First-principles data

Within r2SCAN+U, AgMn(PO4)2 (C2/m, monoclinic) is found to have a 4d-projected electron count per Ag site in the occupied bands of 9.4, a normalized first moment of the occupied Ag 4d projected density of states about the VBM of -2.63 eV, a 3d-projected electron count per Mn site in the occupied bands of 4.8, a normalized first moment of the occupied Mn 3d projected density of states about the VBM of -4.71 eV, a 3p-projected electron count per P site in the occupied bands of 1.0 and a normalized first moment of the occupied P 3p projected density of states about the VBM of -5.59 eV.
Sr2Zn3Ga2 (C2/m, monoclinic) was studied in r2SCAN, where its 3d-projected electron count per Zn site in the occupied bands equals 10, its Zn 3d-band center vs. E_F (occupied states) equals -7.51 eV, its 4s-projected electron count per Ga site in the occupied bands equals 1.6, its Ga 4s-band center vs. E_F (occupied states) equals -5.97 eV, its 4p-projected electron count per Ga site in the occupied bands equals 3.2 and its Ga 4p-band center vs. E_F (occupied states) equals -2.07 eV.
La2AlSe (Cmcm, orthorhombic) was studied in r2SCAN+rVV10, where its 4p-projected electron count per Se site in the occupied bands equals 4.5 and its Se 4p-band center vs. E_F (occupied states) equals -4.21 eV.
GdSeI (Pmmn, orthorhombic) was studied in r2SCAN+rVV10, where its 5d-projected electron count per Gd site in the occupied bands equals 1.8, its 4f-projected electron count per Gd site in the occupied bands equals 7.1, its normalized first moment of the occupied Gd 4f projected density of states about the VBM equals -4.40 eV, its 4p-projected electron count per Se site in the occupied bands equals 4.6, its normalized first moment of the occupied Se 4p projected density of states about the VBM equals -1.61 eV and its 5p-projected electron count per I site in the occupied bands equals 5.3.
Within r2SCAN, SrSbO2Te (Cmcm, orthorhombic) is found to have a 5s-projected electron count per Sb site in the occupied bands of 1.5, a normalized first moment of the occupied Sb 5s projected density of states about the VBM of -6.96 eV, a 5p-projected electron count per Sb site in the occupied bands of 1.6, a normalized first moment of the occupied Sb 5p projected density of states about the VBM of -4.21 eV, a 2p-projected electron count per O site in the occupied bands of 5.1 and a normalized first moment of the occupied O 2p projected density of states about the VBM of -3.81 eV.
C28H28CuN14 (P-1, triclinic) was studied in r2SCAN+rVV10, where its 1s-projected electron count per H site in the occupied bands equals 0.7 and its normalized first moment of the occupied H 1s projected density of states about the VBM equals -7.03 eV.
LaMgPt2 (R-3m, rhombohedral) was studied in r2SCAN, where its 5d-projected electron count per La site in the occupied bands equals 2.1, its La 5d-band center vs. E_F (occupied states) equals -2.73 eV, its 4f-projected electron count per La site in the occupied bands equals 0.2, its La 4f-band center vs. E_F (occupied states) equals -2.20 eV, its 5d-projected electron count per Pt site in the occupied bands equals 9.2 and its Pt 5d-band center vs. E_F (occupied states) equals -3.03 eV.
Ca2MgZn4Ge3 (P-4m2) was studied in r2SCAN, where its 3d-projected electron count per Zn site in the occupied bands equals 10, its Zn 3d-band center vs. E_F (occupied states) equals -7.84 eV, its 4s-projected electron count per Ge site in the occupied bands equals 1.7, its Ge 4s-band center vs. E_F (occupied states) equals -8.93 eV, its 4p-projected electron count per Ge site in the occupied bands equals 4.2 and its Ge 4p-band center vs. E_F (occupied states) equals -3.01 eV.
Ti5Zn2C3 (R-3m, rhombohedral) was studied in r2SCAN, where its 3d-projected electron count per Ti site in the occupied bands equals 2.8, its Ti 3d-band center vs. E_F (occupied states) equals -2.30 eV, its 3d-projected electron count per Zn site in the occupied bands equals 10, its Zn 3d-band center vs. E_F (occupied states) equals -6.82 eV, its 2p-projected electron count per C site in the occupied bands equals 3.4 and its C 2p-band center vs. E_F (occupied states) equals -3.34 eV.
Within r2SCAN, TlV3O8 (P21/m) is found to have a 6s-projected electron count per Tl site in the occupied bands of 1.9, a normalized first moment of the occupied Tl 6s projected density of states about the VBM of -1.94 eV, a 6p-projected electron count per Tl site in the occupied bands of 0.4, a normalized first moment of the occupied Tl 6p projected density of states about the VBM of -3.02 eV, a 3d-projected electron count per V site in the occupied bands of 2.9 and a normalized first moment of the occupied V 3d projected density of states about the VBM of -3.45 eV.
Within r2SCAN+U+rVV10, RbCo2SbCl8 (R-3, rhombohedral) is found to have a 4p-projected electron count per Rb site in the occupied bands of 6.0, a normalized first moment of the occupied Rb 4p projected density of states about the VBM of -9.20 eV, a 3d-projected electron count per Co site in the occupied bands of 7.2, a normalized first moment of the occupied Co 3d projected density of states about the VBM of -3.17 eV, a 5s-projected electron count per Sb site in the occupied bands of 2.0 and a normalized first moment of the occupied Sb 5s projected density of states about the VBM of -7.22 eV.
La2Ga6Sn (P-3m1, trigonal) was studied in r2SCAN, where its 5d-projected electron count per La site in the occupied bands equals 2.2, its La 5d-band center vs. E_F (occupied states) equals -2.59 eV, its 4f-projected electron count per La site in the occupied bands equals 0.2, its La 4f-band center vs. E_F (occupied states) equals -1.56 eV, its 4s-projected electron count per Ga site in the occupied bands equals 1.1 and its Ga 4s-band center vs. E_F (occupied states) equals -6.33 eV.
Within r2SCAN+rVV10, C14H10O2N2Cl2 (P-1, triclinic) is found to have a 2p-projected electron count per N site in the occupied bands of 3.6, a normalized first moment of the occupied N 2p projected density of states about the VBM of -6.56 eV, a 3p-projected electron count per Cl site in the occupied bands of 5.1 and a normalized first moment of the occupied Cl 3p projected density of states about the VBM of -3.20 eV.
K4IBr2Cl (Imma, orthorhombic) was studied in r2SCAN+rVV10, where its 3p-projected electron count per K site in the occupied bands equals 6.0, its normalized first moment of the occupied K 3p projected density of states about the VBM equals -11.95 eV, its 5p-projected electron count per I site in the occupied bands equals 5.7, its normalized first moment of the occupied I 5p projected density of states about the VBM equals -0.49 eV, its 4p-projected electron count per Br site in the occupied bands equals 5.8 and its normalized first moment of the occupied Br 4p projected density of states about the VBM equals -0.98 eV.
Mn3Co (P4/mmm) was studied in r2SCAN, where its 3d-projected electron count per Mn site in the occupied bands equals 5.6, its Mn 3d-band center vs. E_F (occupied states) equals -3.41 eV, its 3d-projected electron count per Co site in the occupied bands equals 7.9 and its Co 3d-band center vs. E_F (occupied states) equals -2.37 eV.
Within r2SCAN, Y2Cr4Ga3C3 (C2/c) is found to have a 4d-projected electron count per Y site in the occupied bands of 2.1, a 3d-projected electron count per Cr site in the occupied bands of 5.0, a Cr 3d-band center vs. E_F (occupied states) of -2.31 eV, a 4s-projected electron count per Ga site in the occupied bands of 1.0, a Ga 4s-band center vs. E_F (occupied states) of -6.91 eV and a 4p-projected electron count per Ga site in the occupied bands of 2.3.